{"formula": "bare RuAl(110)", "case": "surface Al atom (bonded to 6 Ru and 3 Al, and to 2 C of the adsorbate; 0.3 Å below the adsorbate-free surface's top heavy atom) beside reacted HfCp(NMe2)3 (split into C11H22HfN3 (on Al and Ru) and H (on Ru)), coverage 1.00 per nm²", "xc": "RPBE ΔSCF on r2SCAN+rVV10 geometries", "remark": "its lab check passed, but had no case like this; other products may be lower", "binding energy offset of the aluminum 2p3/2 photoemission peak from the substrate's own peak [eV]": 0.30}